Relaxed structures from a DFT study of the reaction O-H* + SiH2(NEt2)2 → O-SiH2(NEt2)* + HNEt2 (first ligand exchange) on hydroxylated monoclinic HfO2(-111), with 2.3 terminal OH, 2.3 bridging OH and 2.3 H2O per nm²

They can include metastable forms and reference structures, such as a clean host or a free molecule. Learned potentials proposed many of the starting structures, and made any amorphous part.

A slab (C8H46Hf36N2O84Si), relaxed in r2SCAN+rVV10 with the first 54 atoms held:
177
Lattice="11.8704 0 0 -4.9449 11.0328 0 0 0 30" pbc="T T F"
H 5.781 0.335 6.001
H 0.175 4.016 6.002
H 6.436 7.677 6
H 2.74 1.61 6.149
H 3.403 8.965 6.148
O 3.085 2.509 6.249
H 2.27 3.106 6.204
H 9.008 5.277 6.155
H 8.532 6.772 6.205
O 3.746 9.864 6.249
H 2.931 10.46 6.204
O -2.521 6.178 6.25
O 6.57 0.337 6.549
O 7.226 7.679 6.548
O 0.965 4.016 6.55
H 7.351 2.435 6.778
H 1.745 6.111 6.779
H -3.86 9.795 6.774
O 7.866 3.129 7.224
O 2.26 6.805 7.224
O -3.345 10.486 7.223
O 10.631 0.476 7.784
O 5.025 4.154 7.785
O -0.58 7.831 7.784
O 4.208 0.469 7.934
O -1.397 4.146 7.936
O 4.867 7.824 7.936
Hf 9.511 2.274 8.338
Hf 3.906 5.952 8.338
Hf -1.699 9.63 8.337
Hf 3.778 2.548 8.42
Hf -1.828 6.225 8.42
Hf 4.438 9.903 8.42
O 8.237 0.675 8.486
O 2.632 4.353 8.487
O -2.974 8.031 8.483
Hf 6.253 0.118 8.598
O 1.75 1.951 8.561
Hf 0.649 3.796 8.598
O 8.016 5.628 8.565
Hf 6.913 7.473 8.598
O 2.41 9.307 8.561
Hf 0.501 0.396 8.899
Hf 6.766 4.074 8.9
Hf 1.161 7.751 8.899
O 5.815 2.093 9.198
O 0.21 5.771 9.199
O 6.476 9.449 9.198
O -0.583 2.231 9.48
O 5.682 5.909 9.48
O 0.077 9.586 9.479
O 8.479 3.11 9.806
O 2.873 6.789 9.806
O -2.731 10.466 9.805
O 3.737 2.85 10.462
O -1.864 6.526 10.46
O 4.399 10.199 10.457
O 6.618 0.162 10.838
O 1.015 3.84 10.841
O 7.278 7.516 10.84
O 0.206 0.292 11.021
O 6.469 3.972 11.023
O 0.865 7.645 11.022
Hf 5.458 1.997 11.361
Hf -0.14 5.672 11.361
Hf 6.123 9.346 11.358
O 4.204 0.414 11.603
Hf -0.264 2.293 11.617
O -1.399 4.092 11.601
Hf 5.999 5.972 11.633
O 4.867 7.768 11.612
Hf 0.395 9.646 11.613
O 9.647 1.684 11.812
Hf 8.509 3.489 11.807
O 4.04 5.36 11.814
Hf 2.906 7.158 11.815
O -1.564 9.037 11.813
Hf -2.701 10.839 11.808
Hf 8.393 0.104 12.031
Hf 2.787 3.78 12.047
Hf -2.817 7.453 12.038
O 1.772 1.805 12.397
O 8.036 5.485 12.394
O 2.433 9.156 12.392
O 7.232 1.943 12.569
O 1.629 5.615 12.581
O -3.98 9.29 12.573
O 4.512 2.928 12.945
O -1.091 6.594 12.943
O 5.176 10.281 12.936
O -0.244 2.652 13.629
O 0.41 9.998 13.622
O 6.01 6.31 13.651
O 8.837 3.54 13.937
O -2.379 10.892 13.936
O 3.239 7.217 13.962
O 8.036 0.007 14.168
O 2.429 3.676 14.2
O -3.168 7.355 14.188
Hf 1.483 1.697 14.519
Hf 7.747 5.374 14.522
Hf 2.136 9.059 14.511
O 0.234 0.141 14.848
Hf 7.594 1.964 14.791
Hf 2.001 5.646 14.822
Hf -3.615 9.32 14.797
O 5.608 1.407 14.89
O 6.51 3.806 14.891
O 0.016 5.089 14.933
O 0.895 7.499 14.856
O 6.266 8.769 14.928
Hf 4.474 3.222 14.983
Hf -1.131 6.901 14.976
Hf 5.128 10.587 14.961
Hf -1.272 3.503 15.095
Hf 4.994 7.182 15.149
Hf -0.614 10.855 15.09
O 9.635 1.626 15.481
O 4.039 5.278 15.492
O -1.573 8.977 15.482
O 3.217 1.614 15.629
O 9.494 5.298 15.634
O 3.871 9.018 15.614
O 0.376 2.632 16.206
O 6.722 6.322 16.173
O 1.047 10.021 16.191
H 7.209 7.027 16.633
H 1.566 10.749 16.588
H 0.896 3.315 16.66
O 7.269 1.605 16.836
O 1.664 5.496 16.878
O -3.929 9.117 16.855
H 11.135 0.511 17.207
H 5.963 2.517 17.184
O 5.13 3.084 17.161
H 0.378 6.363 17.183
O -0.456 6.951 17.158
H -0.119 7.856 17.227
H 6.66 10.046 17.18
O 5.84 10.641 17.153
H 8.072 1.591 17.366
H 5.402 3.973 17.433
H 4.753 7.489 17.36
H -3.123 9.116 17.38
H 2.405 5.593 17.487
H 2.546 8.244 17.669
H 8.38 5.939 18.148
H 4.921 5.304 18.518
Si 4.837 6.775 18.679
C 2.46 8.269 18.757
H 3.741 10.006 18.873
H 2.014 10.383 18.874
H 1.423 8.007 18.993
C 8.54 6.243 19.183
H -2.889 7.241 19.176
C 2.766 9.68 19.243
N 3.332 7.245 19.332
H 5.918 9.217 19.282
H 9.278 5.566 19.62
N 6.238 7.174 19.553
H 7.532 8.804 19.799
H 6.805 5.205 19.915
H 2.159 4.815 19.99
H 0.937 6.087 20.028
C 7.243 6.205 19.984
C 6.475 8.558 19.954
H 2.77 9.735 20.334
C 1.814 5.69 20.544
C 2.92 6.734 20.637
H 7.461 6.37 21.046
H 3.795 6.301 21.135
H 2.598 7.569 21.273
C 6.072 8.846 21.395
H 1.501 5.366 21.538
H 5 8.691 21.526
H 6.304 9.88 21.661
H 6.599 8.196 22.096

A slab (C8H46Hf36N2O84Si), relaxed in r2SCAN+rVV10 with the first 54 atoms held:
177
Lattice="11.8704 0 0 -4.9449 11.0328 0 0 0 30" pbc="T T F"
H 5.781 0.335 6.001
H 0.175 4.016 6.002
H 6.436 7.677 6
H 2.74 1.61 6.149
H 3.403 8.965 6.148
O 3.085 2.509 6.249
H 2.27 3.106 6.204
H 9.008 5.277 6.155
H 8.532 6.772 6.205
O 3.746 9.864 6.249
H 2.931 10.46 6.204
O -2.521 6.178 6.25
O 6.57 0.337 6.549
O 7.226 7.679 6.548
O 0.965 4.016 6.55
H 7.351 2.435 6.778
H 1.745 6.111 6.779
H -3.86 9.795 6.774
O 7.866 3.129 7.224
O 2.26 6.805 7.224
O -3.345 10.486 7.223
O 10.631 0.476 7.784
O 5.025 4.154 7.785
O -0.58 7.831 7.784
O 4.208 0.469 7.934
O -1.397 4.146 7.936
O 4.867 7.824 7.936
Hf 9.511 2.274 8.338
Hf 3.906 5.952 8.338
Hf -1.699 9.63 8.337
Hf 3.778 2.548 8.42
Hf -1.828 6.225 8.42
Hf 4.438 9.903 8.42
O 8.237 0.675 8.486
O 2.632 4.353 8.487
O -2.974 8.031 8.483
Hf 6.253 0.118 8.598
O 1.75 1.951 8.561
Hf 0.649 3.796 8.598
O 8.016 5.628 8.565
Hf 6.913 7.473 8.598
O 2.41 9.307 8.561
Hf 0.501 0.396 8.899
Hf 6.766 4.074 8.9
Hf 1.161 7.751 8.899
O 5.815 2.093 9.198
O 0.21 5.771 9.199
O 6.476 9.449 9.198
O -0.583 2.231 9.48
O 5.682 5.909 9.48
O 0.077 9.586 9.479
O 8.479 3.11 9.806
O 2.873 6.789 9.806
O -2.731 10.466 9.805
O 3.737 2.85 10.462
O -1.864 6.526 10.46
O 4.399 10.199 10.457
O 6.617 0.162 10.838
O 1.015 3.84 10.841
O 7.278 7.516 10.84
O 0.206 0.292 11.021
O 6.469 3.972 11.023
O 0.865 7.645 11.022
Hf 5.458 1.997 11.361
Hf -0.14 5.671 11.361
Hf 6.122 9.346 11.358
O 4.204 0.414 11.603
Hf -0.265 2.293 11.616
O -1.399 4.091 11.601
Hf 5.999 5.972 11.632
O 4.867 7.768 11.613
Hf 0.395 9.646 11.613
O 9.647 1.684 11.812
Hf 8.509 3.489 11.807
O 4.04 5.36 11.814
Hf 2.906 7.157 11.815
O -1.565 9.036 11.812
Hf -2.701 10.839 11.807
Hf 8.393 0.104 12.031
Hf 2.787 3.78 12.047
Hf -2.816 7.453 12.038
O 1.772 1.805 12.397
O 8.037 5.484 12.394
O 2.433 9.156 12.392
O 7.231 1.943 12.569
O 1.629 5.615 12.582
O -3.98 9.29 12.573
O 4.512 2.929 12.946
O -1.091 6.593 12.943
O 5.177 10.283 12.935
O -0.245 2.65 13.63
O 0.41 9.997 13.622
O 6.009 6.306 13.651
O 8.836 3.54 13.937
O -2.38 10.892 13.936
O 3.238 7.217 13.962
O 8.036 0.007 14.168
O 2.428 3.676 14.202
O -3.167 7.355 14.187
Hf 1.482 1.697 14.52
Hf 7.747 5.374 14.523
Hf 2.136 9.059 14.511
Hf 7.593 1.963 14.791
Hf 2.002 5.647 14.826
Hf -3.616 9.32 14.795
O 0.234 0.14 14.852
O 5.608 1.405 14.888
O 6.51 3.806 14.898
O 0.017 5.088 14.935
O 0.895 7.499 14.854
O 6.265 8.769 14.923
Hf 4.473 3.221 14.983
Hf -1.131 6.9 14.975
Hf 5.127 10.587 14.96
Hf -1.272 3.502 15.095
Hf 4.995 7.182 15.147
Hf -0.615 10.854 15.09
O 9.634 1.626 15.483
O 4.04 5.277 15.491
O -1.574 8.977 15.482
O 3.216 1.613 15.629
O 9.494 5.298 15.634
O 3.871 9.019 15.612
O 0.376 2.633 16.207
O 6.727 6.329 16.172
O 1.047 10.021 16.193
H 7.209 7.042 16.625
H 1.565 10.75 16.588
H 0.896 3.317 16.66
O 7.266 1.598 16.837
O 1.667 5.505 16.883
O -3.932 9.106 16.852
H 11.129 0.501 17.211
H 5.955 2.505 17.183
O 5.122 3.074 17.163
H 0.38 6.365 17.179
O -0.459 6.949 17.154
H -0.128 7.856 17.226
H 6.653 10.036 17.181
O 5.834 10.632 17.155
H 4.744 7.508 17.349
H 8.068 1.592 17.368
H 5.4 3.963 17.427
H -3.127 9.097 17.377
H 2.404 5.624 17.494
H 2.642 8.267 17.658
H 8.551 6.2 18.134
H 5.021 5.309 18.435
Si 4.869 6.761 18.645
C 2.501 8.225 18.739
H 1.452 7.954 18.915
H 3.767 9.959 19.008
H 2.041 10.324 18.956
C 8.636 6.385 19.205
N 3.325 7.144 19.289
H -2.805 7.378 19.347
H 5.859 9.233 19.308
C 2.781 9.606 19.32
N 6.278 7.202 19.491
H -2.518 5.666 19.609
H 6.9 5.235 19.728
H 7.509 8.882 19.738
C 7.292 6.24 19.911
C 6.474 8.58 19.932
H 3.433 4.591 20.349
H 2.739 9.605 20.412
H 1.787 6.468 20.512
C 2.863 6.668 20.592
H 7.44 6.316 20.997
C 3.571 5.409 21.059
H 4.643 5.574 21.191
H 2.974 7.451 21.356
C 6.126 8.805 21.399
H 5.079 8.555 21.583
H 6.28 9.851 21.673
H 3.167 5.095 22.023
H 6.743 8.194 22.059

A slab (C8H46Hf36N2O84Si), relaxed in r2SCAN+rVV10 with the first 54 atoms held:
177
Lattice="11.8704 0 0 -4.9449 11.0328 0 0 0 30" pbc="T T F"
H 5.781 0.335 6.001
H 0.175 4.016 6.002
H 6.436 7.677 6
H 2.74 1.61 6.149
H 3.403 8.965 6.148
O 3.085 2.509 6.249
H 2.27 3.106 6.204
H 9.008 5.277 6.155
H 8.532 6.772 6.205
O 3.746 9.864 6.249
H 2.931 10.46 6.204
O -2.521 6.178 6.25
O 6.57 0.337 6.549
O 7.226 7.679 6.548
O 0.965 4.016 6.55
H 7.351 2.435 6.778
H 1.745 6.111 6.779
H -3.86 9.795 6.774
O 7.866 3.129 7.224
O 2.26 6.805 7.224
O -3.345 10.486 7.223
O 10.631 0.476 7.784
O 5.025 4.154 7.785
O -0.58 7.831 7.784
O 4.208 0.469 7.934
O -1.397 4.146 7.936
O 4.867 7.824 7.936
Hf 9.511 2.274 8.338
Hf 3.906 5.952 8.338
Hf -1.699 9.63 8.337
Hf 3.778 2.548 8.42
Hf -1.828 6.225 8.42
Hf 4.438 9.903 8.42
O 8.237 0.675 8.486
O 2.632 4.353 8.487
O -2.974 8.031 8.483
Hf 6.253 0.118 8.598
O 1.75 1.951 8.561
Hf 0.649 3.796 8.598
O 8.016 5.628 8.565
Hf 6.913 7.473 8.598
O 2.41 9.307 8.561
Hf 0.501 0.396 8.899
Hf 6.766 4.074 8.9
Hf 1.161 7.751 8.899
O 5.815 2.093 9.198
O 0.21 5.771 9.199
O 6.476 9.449 9.198
O -0.583 2.231 9.48
O 5.682 5.909 9.48
O 0.077 9.586 9.479
O 8.479 3.11 9.806
O 2.873 6.789 9.806
O -2.731 10.466 9.805
O 3.736 2.847 10.461
O -1.866 6.521 10.462
O 4.397 10.193 10.458
O 6.617 0.16 10.839
O 1.013 3.841 10.841
O 7.277 7.516 10.841
O 0.205 0.29 11.021
O 6.469 3.972 11.022
O 0.865 7.645 11.022
Hf 5.458 1.996 11.361
Hf -0.142 5.672 11.365
Hf 6.123 9.345 11.357
O 4.206 0.413 11.61
Hf -0.264 2.29 11.614
O -1.397 4.092 11.613
Hf 5.998 5.971 11.633
O 4.866 7.768 11.62
Hf 0.395 9.644 11.614
O 9.644 1.683 11.805
Hf 8.509 3.488 11.805
O 4.038 5.36 11.811
Hf 2.906 7.159 11.816
O -1.567 9.036 11.804
Hf -2.7 10.837 11.808
Hf 8.393 0.101 12.033
Hf 2.787 3.779 12.044
Hf -2.816 7.452 12.042
O 1.774 1.803 12.393
O 8.035 5.484 12.395
O 2.429 9.154 12.4
O 7.232 1.944 12.568
O 1.628 5.617 12.583
O -3.98 9.287 12.575
O 4.515 2.935 12.941
O -1.084 6.611 12.948
O 5.18 10.286 12.934
O -0.251 2.619 13.626
O 0.396 9.971 13.627
O 6.002 6.297 13.653
O 8.832 3.541 13.936
O -2.383 10.892 13.935
O 3.219 7.212 13.967
O 8.033 0.004 14.166
O 2.427 3.667 14.195
O -3.171 7.345 14.189
Hf 1.483 1.689 14.519
Hf 7.744 5.374 14.526
Hf 2.127 9.058 14.528
Hf 7.589 1.963 14.786
Hf 1.991 5.635 14.82
Hf -3.618 9.315 14.794
O 0.237 0.133 14.869
O 5.603 1.407 14.87
O 6.508 3.807 14.903
O 0.006 5.073 14.878
O 0.895 7.488 14.942
O 6.262 8.762 14.921
Hf 4.47 3.217 14.981
Hf -1.12 6.913 14.985
Hf 5.127 10.582 14.96
Hf -1.272 3.493 15.08
Hf 4.985 7.177 15.146
Hf -0.613 10.848 15.097
O 9.631 1.62 15.48
O 4.027 5.275 15.495
O -1.583 8.973 15.468
O 3.217 1.609 15.63
O 3.872 9.017 15.609
O 9.487 5.29 15.656
O 0.375 2.645 16.202
O 6.72 6.332 16.175
O 1.07 10.062 16.171
H 0.9 3.343 16.633
H 7.199 7.063 16.606
H 1.582 10.799 16.559
O 7.26 1.6 16.831
O 1.626 5.38 16.87
O -3.931 9.067 16.854
H 11.14 0.483 17.215
H 5.954 2.505 17.183
O 5.12 3.071 17.161
H 0.333 6.179 17.183
O -0.564 6.68 17.194
H 6.649 10.016 17.182
O 5.836 10.617 17.158
H 4.708 7.471 17.343
H 8.06 1.575 17.364
H 5.393 3.961 17.426
H -3.116 9.085 17.365
H 2.351 5.519 17.49
H -1.21 6.064 17.558
H 2.455 8.169 17.59
H 8.25 5.883 18.185
H 4.886 5.267 18.481
Si 4.756 6.732 18.648
C 2.349 8.178 18.675
H 3.624 9.915 18.835
H 1.896 10.285 18.837
H 1.306 7.912 18.872
C 8.426 6.197 19.217
H -2.997 7.193 19.203
C 2.648 9.578 19.193
N 3.215 7.145 19.252
H 5.8 9.186 19.292
N 6.129 7.145 19.565
H 9.151 5.515 19.671
H 2.011 4.719 19.847
H 7.414 8.784 19.812
H 0.803 6.004 19.906
H 6.684 5.178 19.953
C 7.123 6.178 20.013
C 6.359 8.531 19.966
H 2.651 9.609 20.285
C 1.67 5.584 20.419
C 2.784 6.617 20.544
H 3.648 6.167 21.046
H 7.341 6.352 21.074
H 2.459 7.443 21.19
H 1.347 5.241 21.405
C 5.948 8.815 21.405
H 4.881 8.63 21.536
H 6.15 9.857 21.665
H 6.492 8.185 22.111

A slab (C8H46Hf36N2O84Si), relaxed in r2SCAN+rVV10 with the first 54 atoms held:
177
Lattice="11.8704 0 0 -4.9449 11.0328 0 0 0 30" pbc="T T F"
H 5.781 0.335 6.001
H 0.175 4.016 6.002
H 6.436 7.677 6
H 2.74 1.61 6.149
H 3.403 8.965 6.148
O 3.085 2.509 6.249
H 2.27 3.106 6.204
H 9.008 5.277 6.155
O -2.521 6.178 6.25
H 8.532 6.772 6.204
O 3.746 9.864 6.249
H 2.93 10.46 6.204
O 6.57 0.337 6.549
O 7.226 7.679 6.548
O 0.964 4.016 6.55
H 7.351 2.435 6.778
H 1.745 6.111 6.779
H -3.86 9.795 6.774
O 7.866 3.129 7.224
O 2.26 6.805 7.224
O -3.345 10.486 7.223
O 10.631 0.476 7.784
O 5.026 4.154 7.785
O -0.58 7.831 7.784
O 4.208 0.469 7.934
O -1.398 4.146 7.936
O 4.867 7.824 7.936
Hf 9.511 2.274 8.338
Hf 3.906 5.952 8.338
Hf -1.699 9.63 8.337
Hf 3.778 2.548 8.42
Hf -1.828 6.225 8.42
Hf 4.438 9.903 8.42
O 8.237 0.675 8.486
O 2.632 4.353 8.487
O -2.974 8.031 8.483
Hf 6.253 0.118 8.598
O 1.75 1.951 8.561
Hf 0.649 3.796 8.598
O 8.016 5.628 8.565
Hf 6.913 7.473 8.598
O 2.41 9.307 8.561
Hf 0.501 0.396 8.9
Hf 6.766 4.074 8.9
Hf 1.161 7.751 8.899
O 5.815 2.093 9.198
O 0.21 5.771 9.199
O 6.476 9.449 9.198
O -0.583 2.231 9.48
O 5.682 5.909 9.48
O 0.077 9.586 9.479
O 8.479 3.11 9.806
O 2.873 6.789 9.806
O -2.731 10.466 9.805
O 3.737 2.849 10.462
O -1.865 6.525 10.46
O 4.399 10.199 10.458
O 6.617 0.162 10.838
O 1.015 3.84 10.841
O 7.278 7.516 10.84
O 0.206 0.292 11.022
O 6.469 3.972 11.023
O 0.865 7.645 11.022
Hf 5.459 1.997 11.361
Hf -0.14 5.672 11.361
Hf 6.122 9.347 11.358
O 4.204 0.414 11.603
Hf -0.264 2.293 11.617
O -1.398 4.092 11.602
Hf 5.999 5.972 11.633
O 4.867 7.768 11.613
Hf 0.394 9.646 11.613
O 9.647 1.684 11.811
Hf 8.51 3.489 11.807
O 4.04 5.36 11.813
Hf 2.906 7.158 11.815
O -1.565 9.037 11.812
Hf -2.701 10.839 11.808
Hf 8.393 0.104 12.031
Hf 2.787 3.78 12.046
Hf -2.817 7.453 12.038
O 1.772 1.804 12.397
O 8.037 5.484 12.394
O 2.433 9.156 12.392
O 7.231 1.943 12.569
O 1.629 5.615 12.581
O -3.98 9.29 12.573
O 4.513 2.929 12.945
O -1.09 6.596 12.943
O 5.177 10.284 12.935
O -0.246 2.648 13.63
O 0.408 9.996 13.622
O 6.008 6.305 13.651
O 8.836 3.539 13.938
O -2.381 10.891 13.936
O 3.238 7.217 13.961
O 8.036 0.007 14.168
O 2.429 3.675 14.2
O -3.167 7.354 14.187
Hf 1.481 1.696 14.521
Hf 7.746 5.374 14.524
Hf 2.136 9.059 14.511
Hf 7.593 1.963 14.792
Hf 2.001 5.646 14.82
Hf -3.616 9.319 14.796
O 0.235 0.139 14.858
O 5.607 1.405 14.889
O 6.51 3.806 14.897
O 0.015 5.088 14.929
O 0.896 7.499 14.858
O 6.264 8.768 14.92
Hf 4.474 3.221 14.984
Hf -1.131 6.9 14.975
Hf 5.127 10.586 14.961
Hf -1.272 3.502 15.096
Hf 4.993 7.182 15.148
Hf -0.615 10.855 15.09
O 9.635 1.625 15.484
O 4.038 5.278 15.493
O -1.575 8.977 15.484
O 3.216 1.613 15.628
O -2.376 5.298 15.634
O 3.87 9.019 15.611
O 0.378 2.638 16.207
O 6.727 6.329 16.171
O 1.047 10.021 16.191
H 7.21 7.046 16.618
H 1.565 10.747 16.589
H 0.897 3.325 16.657
O 7.265 1.604 16.837
O 1.662 5.488 16.876
O -3.937 9.091 16.852
H 11.126 0.488 17.226
H 5.958 2.507 17.183
O 5.12 3.07 17.162
H 0.379 6.356 17.18
O -0.456 6.944 17.157
H -0.121 7.849 17.231
H 6.647 10.022 17.184
O 5.83 10.62 17.158
H 4.758 7.502 17.342
H 8.064 1.6 17.372
H 5.383 3.957 17.448
H -3.134 9.081 17.381
H 2.404 5.59 17.483
H 2.52 8.201 17.665
H 8.508 6.16 18.121
H 4.976 5.303 18.471
Si 4.863 6.768 18.648
C 2.461 8.22 18.756
H 3.726 9.968 18.833
H 1.999 10.329 18.91
H 1.431 7.951 19.015
C 8.613 6.375 19.184
C 2.771 9.63 19.241
N 3.348 7.196 19.307
H -2.842 7.379 19.29
H 5.84 9.217 19.345
N 6.258 7.184 19.525
H -2.519 5.68 19.591
H 6.896 5.22 19.757
H 7.491 8.862 19.779
H 2.232 4.725 19.907
C 7.288 6.228 19.923
H 0.98 5.964 19.958
C 6.454 8.562 19.968
H 2.823 9.675 20.332
C 1.861 5.58 20.475
C 2.942 6.647 20.6
H 7.46 6.314 21.004
H 3.823 6.223 21.093
H 2.596 7.461 21.25
C 6.099 8.783 21.434
H 1.548 5.228 21.461
H 5.046 8.554 21.607
H 6.275 9.823 21.717
H 6.698 8.153 22.093

A slab (H24Hf36O84), relaxed in r2SCAN+rVV10 with the first 54 atoms held:
144
Lattice="11.8704 0 0 -4.9449 11.0328 0 0 0 30" pbc="T T F"
H 5.781 0.335 6.001
H 0.175 4.016 6.002
H 6.436 7.677 6
H 2.74 1.61 6.149
H 3.403 8.965 6.148
O 3.085 2.509 6.249
H 2.27 3.106 6.204
H 9.008 5.277 6.155
H 8.532 6.772 6.204
O 3.746 9.864 6.249
H 2.93 10.46 6.204
O -2.521 6.178 6.25
O 6.57 0.337 6.549
O 7.226 7.679 6.548
O 0.964 4.016 6.55
H 7.351 2.435 6.778
H 1.745 6.111 6.779
H -3.86 9.795 6.774
O 7.866 3.129 7.224
O 2.26 6.805 7.224
O -3.345 10.486 7.223
O 10.631 0.476 7.784
O 5.026 4.154 7.785
O -0.58 7.831 7.784
O 4.208 0.469 7.934
O -1.398 4.146 7.936
O 4.867 7.824 7.936
Hf 9.511 2.274 8.338
Hf 3.906 5.952 8.338
Hf -1.699 9.63 8.337
Hf 3.778 2.548 8.42
Hf -1.828 6.225 8.42
Hf 4.438 9.903 8.42
O 8.237 0.675 8.486
O 2.632 4.353 8.487
O -2.974 8.031 8.483
Hf 6.253 0.118 8.598
O 1.75 1.951 8.561
Hf 0.649 3.796 8.598
O 8.016 5.628 8.565
Hf 6.913 7.473 8.598
O 2.41 9.307 8.561
Hf 0.501 0.396 8.9
Hf 6.766 4.074 8.9
Hf 1.161 7.751 8.899
O 5.815 2.093 9.198
O 0.21 5.771 9.199
O 6.476 9.449 9.198
O -0.583 2.231 9.48
O 5.682 5.909 9.48
O 0.077 9.586 9.479
O 8.479 3.11 9.806
O 2.873 6.789 9.806
O -2.731 10.466 9.805
O 3.733 2.843 10.459
O -1.867 6.514 10.46
O 4.399 10.2 10.461
O 6.614 0.157 10.837
O 1.01 3.836 10.842
O 7.283 7.532 10.838
O 0.207 0.287 11.02
O 6.464 3.966 11.021
O 0.866 7.646 11.024
Hf 6.119 9.348 11.349
Hf 5.46 1.995 11.358
Hf -0.138 5.668 11.362
O 4.206 0.41 11.606
Hf -0.272 2.289 11.621
O -1.395 4.09 11.633
Hf 6.007 5.967 11.614
O 4.865 7.775 11.595
Hf 0.393 9.639 11.622
O 9.637 1.685 11.799
Hf 8.501 3.498 11.828
O 4.043 5.358 11.819
Hf 2.911 7.163 11.819
O -1.573 9.037 11.817
Hf -2.693 10.848 11.8
Hf 8.383 0.11 12.031
Hf 2.786 3.774 12.042
Hf -2.815 7.431 12.039
O 1.763 1.802 12.401
O 8.026 5.488 12.399
O 2.433 9.162 12.399
O 7.224 1.932 12.569
O 1.632 5.613 12.574
O -3.979 9.299 12.603
O 4.5 2.91 12.94
O -1.083 6.608 12.937
O 5.196 10.319 12.933
O -0.269 2.569 13.647
O 6.002 6.342 13.605
O 0.41 9.985 13.637
O 8.826 3.517 13.947
O -2.398 10.91 13.934
O 3.221 7.235 13.959
O 2.411 3.659 14.19
O -3.167 7.348 14.181
O 3.094 11.027 14.178
Hf 1.476 1.699 14.545
Hf 2.149 9.045 14.535
Hf 7.678 5.421 14.612
Hf -3.609 9.315 14.733
Hf 7.59 1.965 14.797
O 6.483 3.793 14.828
Hf 1.989 5.647 14.795
O 5.607 1.398 14.924
O -0.005 5.077 14.875
O 0.888 7.495 14.887
O 6.264 8.8 14.866
Hf 5.131 10.568 14.939
Hf 4.461 3.219 14.973
Hf -1.145 6.886 14.977
O 0.276 0.108 15.067
Hf -1.291 3.499 15.088
Hf 5.051 7.145 15.135
Hf -0.618 10.847 15.099
O 9.632 1.607 15.501
O 4.008 5.276 15.457
O -1.61 8.99 15.464
O 3.217 1.617 15.645
O 9.488 5.292 15.633
O 3.896 9.017 15.672
O 6.644 6.362 16.118
O 0.372 2.669 16.214
O 1.037 10.007 16.207
H 0.879 3.393 16.626
H 1.542 10.719 16.635
H 7.469 7.636 16.687
O 1.647 5.369 16.842
O 7.272 1.759 16.863
O 7.931 8.531 16.867
O 5.162 3.302 17.149
H 11.146 0.523 17.206
H 5.97 2.699 17.194
H 5.521 4.201 17.199
H 0.348 6.31 17.196
O -0.482 6.882 17.158
H -0.184 7.787 17.319
H 7.236 9.072 17.268
O 5.772 10.684 17.26
H 8.072 1.872 17.384
H 2.44 5.346 17.384
H 5.014 10.782 17.849
